Q: What does GGA-PBEsol give for NbMoCN (P3m1, no. 156) (P3m1 ordering, 25% unlike pairs)?
A: The calculated band gap is 0.00 eV.